Calculated properties

Formula & Symmetry & System & Method & Result \\
\hline
ordered Mg$_{0.5}$Cd$_{0.5}$As$_{2}$ & F222 & - & DFT (r2SCAN) & bulk modulus 43 GPa \\
La2NiZn2 & Cmcm & - & DFT (PBEsol) & mass density 7.10 g cm⁻³; energy relative to competing phases 50 meV atom⁻¹; density of states at the Fermi level 0.92 per eV per atom \\
Cu$_{5}$AuGe$_{5}$BO$_{18}$ & P1 & - & r2SCAN+U & ferromagnetic stabilization energy relative to the lowest competing magnetic order -17 meV per magnetic atom \\
Mo3O8 & P21 & - & r2SCAN+U & highest magnetic moment on any atom 1.29 μB; magnetization 0.00 T \\
Cu$_{4}$Au$_{2}$Te (copper gold telluride) & P4/nmm & (001) slab & the study of adsorption in HSE06+D4 (starting from r2SCAN's structures) & energy change on hydrogen adsorption using the HSE06 hybrid functional with Grimme's D4 dispersion 1.06 eV; CO adsorption energy (HSE06+D4) -0.71 eV; E$_{ads}$(H) − E$_{ads}$(CO) (HSE06+D4) 1.77 eV \\
Na$_{3}$VSe$_{4}$ (sodium vanadium selenide) & P-42$_{1}$c & - & hybrid DFT (HSE06) & computed min. direct gap 1.47 eV; computed electronic band gap E$_{g}$ with SOC included 1.39 eV \\
Si$_{2}$OSe$_{3}$ & P-4n2 & - & hybrid DFT (HSE06) & computed band gap 3.1 eV \\
Nb$_{3}$ReOs intermetallic & R-3m & (10-14) slab & DFT (r2SCAN) & work function Φ 3.7 eV \\
Nb$_{2}$Ge (niobium germanide) & Pnnm & - & DFT (r2SCAN) & volume per atom 17 Å3/atom \\
KAcSiO$_{4}$ & Pnma & - & DFT (r2SCAN) & volume per atom 15 Å3/atom \\
WMnIr$_{2}$ intermetallic & Pmma & - & DFT (r2SCAN) & ΔE$_{f}$ -0.3 eV/atom \\
NiRh$_{3}$Pt$_{2}$ intermetallic & P4/mmm & (100) slab & DFT (r2SCAN) & surface energy σ 2.4 J/m² \\
Sr3AcMnFeTi2O12 & I41/amd & - & DFT (r2SCAN) & bulk modulus 181 GPa \\
AgHg$_{3}$InTeS$_{4}$ & P1 & - & r2SCAN+rVV10 & modulus of rigidity 13 GPa; Young modulus 36 GPa \\
Sr$_{13}$Nd$_{3}$Al$_{8}$Ta$_{8}$O$_{48}$ & I-4 & - & DFT (r2SCAN) & volume per atom 12 Å3/atom \\
ordered Ba$_{0.625}$Sr$_{0.375}$CaSi & P4mm & - & hybrid DFT (HSE06) & computed band gap 0.6 eV \\
Ti3Al7 & C2/m & - & DFT (r2SCAN) & magnetization M 0.0 μB/atom \\
Ta$_{2}$IrAl$_{3}$ intermetallic & Pm & - & r2SCAN, from the Fermi surface & average Drude plasma frequency 1.50 eV \\
NiPt$_{2}$Ag intermetallic & R-3m & - & DFT (r2SCAN) & volume per atom 15 Å3/atom \\
NaCaSb & F-43m & - & DFT (r2SCAN) & bulk modulus 30 GPa \\
BaLaPd$_{2}$ intermetallic & P2$_{1}$/m & - & DFT (r2SCAN) & elongation of the Wulff shape 1.12; flatness of the crystal's equilibrium form 1.16; percentage of total facet area from the dominant form in the equilibrium morphology 32 %; ⟨γ⟩_Wulff 0.61 J/m²; nanoparticle formation energy (size 5 nm) -0.567 eV/atom; particle sphericity from the Wulff construction 0.89 \\
CdMo4S8 & P63/mmc & - & DFT (r2SCAN) & volume per atom 24 Å3/atom \\
V5ReSi2 & P-4b2 & - & DFT (r2SCAN) & ΔE$_{f}$ -0.4 eV/atom \\
MnAlSi$_{2}$ (manganese aluminum silicide) & P4/nmm & non-spin-polarized & DFT (r2SCAN) & ΔE$_{f}$ 0.1 eV/atom \\